- CoGeHf (space group P4/nmm): DFT-r2SCAN lattice constant a 3.786 Å, lattice constant c 6.355 Å
- Ba4In6Sr (space group P-6m2): DFT-r2SCAN lattice constant a 6.342 Å, lattice constant c 11.40 Å
- Br5ClRb2Zr (space group I4mm): DFT-r2SCAN lattice constant a 7.601 Å, lattice constant c 10.58 Å
- HfV2O7 (space group Pa-3), La substituting for Hf, 1 in 4: DFT-r2SCAN lattice constant a 9.038 Å, mean distance from the doped site to its 6 nearest neighbours 2.395 Å, change in volume per atom 5.659 %
- Ba2Hf2O7Sr (space group I4/mmm), La_Ba, 1 in 4: DFT-r2SCAN lattice constant a 4.131 Å, lattice constant c 21.48 Å, mean distance from the doped site to its 9 nearest neighbours 2.813 Å, change in volume per atom -1.640 %
- Nb2MoRu (space group P4/mmm): DFT-r2SCAN lattice constant a 4.512 Å, lattice constant c 3.181 Å
- SbSc4Te3 (space group C2/m), I_Te (site 1 of 2), 1 in 18: DFT-r2SCAN lattice constant a 8.369 Å, lattice constant b 11.81 Å, lattice constant c 4.163 Å, mean distance from the doped site to its 6 nearest neighbours 3.176 Å, change in volume per atom 0.537 %
- MoSi4TaTi2 (space group Pmm2): DFT-r2SCAN lattice constant a 3.240 Å, lattice constant b 7.870 Å, lattice constant c 4.693 Å
- Cu3S3TeV (space group R3m): DFT-r2SCAN lattice constant a 7.942 Å, lattice constant c 9.151 Å
- BiO3Y (space group R3c), Sb_Bi, 1 in 6: DFT-HSE06 lattice constant a 6.103 Å, lattice constant c 15.43 Å, mean distance from the doped site to its 6 nearest neighbours 2.489 Å, change in volume per atom 3.264 %
- Ge4Ni4Sc3 (space group Immm), Si_Ge (9-fold site), 1 in 12: DFT-r2SCAN lattice constant a 3.890 Å, lattice constant b 6.563 Å, lattice constant c 12.81 Å, mean distance from the doped site to its 9 nearest neighbours 2.669 Å, change in volume per atom -0.382 %
- γ′-AlPt3, Li_Pt, 1 in 24: DFT-r2SCAN lattice constant a 3.881 Å, mean distance from the doped site to its 12 nearest neighbours 2.706 Å, change in volume per atom -0.628 %
- C6Si5Sn (space group P-4m2), Sb_Sn, 1 in 4: DFT-r2SCAN lattice constant a 3.153 Å, lattice constant c 13.47 Å, mean distance from the doped site to its 4 nearest neighbours 2.096 Å, change in volume per atom -0.093 %
- Al9Cu2Pt4 (space group P3m1): DFT-r2SCAN lattice constant a 4.207 Å, lattice constant c 15.26 Å
- Ba2TiRuO6 (space group Cmmm): DFT-r2SCAN lattice constant a 7.993 Å, lattice constant b 7.994 Å, lattice constant c 4.002 Å
- COTi2 (space group I4_1/amd): DFT-r2SCAN lattice constant a 4.274 Å, lattice constant c 8.726 Å, density 5.156 g/cm³, mean distance to the nearest neighbour 2.078 Å, shortest distance between two atoms 2.056 Å
- CaLaTi2O6 (space group R32): DFT-PBEsol lattice constant a 5.491 Å, lattice constant c 13.29 Å
- K2NiF4-type O4Sr2V, In_V, 1 in 5: DFT-r2SCAN lattice constant a 3.865 Å, lattice constant c 12.65 Å, mean distance from the doped site to its 6 nearest neighbours 2.103 Å, change in volume per atom 3.317 %
- Si3Zr5 (space group Fmmm), Ga_Si (9-fold site), 1 in 12: DFT-r2SCAN lattice constant a 9.933 Å, lattice constant b 9.922 Å, lattice constant c 12.46 Å, mean distance from the doped site to its 9 nearest neighbours 2.772 Å, change in volume per atom 0.451 %
- CoNi3Al4 (space group C2/m), Ga substituting for Co, 1 in 4: DFT-PBEsol lattice constant a 5.736 Å, lattice constant b 11.46 Å, lattice constant c 2.882 Å, mean distance from the doped site to its 8 nearest neighbours 2.584 Å, change in volume per atom 1.904 %
- Bi2CoIn6 (space group P-62m): DFT-r2SCAN lattice constant a 7.938 Å, lattice constant c 4.209 Å, density 8.429 g/cm³, mean distance to the nearest neighbour 2.833 Å, shortest distance between two atoms 2.722 Å
- CoMg2Sn (space group P6_3/mmc): DFT-r2SCAN lattice constant a 4.392 Å, lattice constant c 8.657 Å, density 5.197 g/cm³, mean distance to the nearest neighbour 2.681 Å, shortest distance between two atoms 2.535 Å
- AlSe8W4 (space group F-43m), Cl_Se (4-fold site), 1 in 16: DFT-r2SCAN lattice constant a 10.24 Å, mean distance from the doped site to its 4 nearest neighbours 2.786 Å, change in volume per atom 0.412 %
- PuH3 (space group P63/mmc), Hf substituting for Pu, 1 in 6: DFT-PBEsol (remark: not the ground state) lattice constant a 3.613 Å, lattice constant c 6.450 Å, mean distance from the doped site to its 11 nearest neighbours 2.110 Å, change in volume per atom -4.686 %